Crystal  Space group  Method  E_f [eV/atom]
Ni9Mo2Ti  Fmmm  PET-OMat-S (machine-learned potential)  -0.20